DFT-PBEsol run on ScTiIr, thin film exposing the (001) face, roughly 8 angstroms thick, using the ordered phase's crystallographic axes finished: density of states within about 0.2 eV of the Fermi level = 1.161 states/eV per atom
HISS run on Ga2SiS [I-42d, No. 122], Ge on the Ga site (Ge_{Ga}), 1 of 20 replaced finished: calculated gap between filled and empty levels = 0.909 eV, net spin moment of the cell = 1 μB, largest spin moment on one atom = 0.230 μB
DFT-HSE06 run on Sn5Se4 [P21/c, No. 14], neutral vacant Se site (Va_{Se}) (site 1 of 2), supercell of 36 atoms finished: calculated gap between filled and empty levels = 0.000 eV
DFT-PBEsol run on Ca2AuGa [Amm2, No. 38], (110)-oriented surface, t_film = 9.1 Å (remark: doubtful: this method may have relaxed the cell to another structure than the given one) finished: work function = 3.09 eV
SOGGA run on HfVF6 [Fm-3m], Ti substituting for V, 1 in 4 finished: net spin moment of the cell = 8.97 μB, largest spin moment on one atom = 2.628 μB
PET-MAD-S 1.6 (machine-learned potential) run on TaMo [P4mm, No. 99] finished: volume = 16.8 Å³ per atom
DFT-PBEsol run on Y3Pd2Zn [P-3m1, No. 164], (10-10)-oriented surface, t_film = 8.5 Å finished: work function = 3.30 eV
HISS run on Rb2Ba3Cu2Sb2S10 [P-1, No. 2] finished: calculated widest gap near the Fermi level = 2.935 eV, calculated gap between filled and empty levels = 2.935 eV
DFT-PBEsol run on CsHg2GaSe4 [I222, No. 23], (001)-oriented surface, t_film = 13.7 Å finished: ionization energy = 5.57 eV
PET-OMAD-S (machine-learned potential) run on In4GaAsSb4 [R3m], (11-20) surface, 9.0 Å film finished: surface energy = 0.42 J/m²
DFT-r2SCAN run on Ga4AsSb3 [Cm] finished: calculated widest gap near the Fermi level = 0.354 eV, calculated gap between filled and empty levels = 0.354 eV; vs experimental value: GaAs0.25Sb0.75 (alloy, F-43m): band gap 0.68 eV (polycrystal, 300 K, optical)
DFT-r2SCAN run on Na3CoO2 [P42/mnm], (100) surface, 9.3 Å film finished: electron affinity = 1.66 eV